Compound & Symmetry & Case & Method & V$_{zz}$(Al) [10²¹ V/m²] & Asymmetry parameter of the electric field gradient at the aluminum site & C$_{Q}$(²⁷Al) [MHz] & Highest zero-field quadrupole transition frequency of aluminum-27 [MHz] \\
\hline
Sr3Al2C12 & P-6m2 & element: Al & r2SCAN+rVV10 & 2.02 & 0.00 & 7.14 & 2.14 \\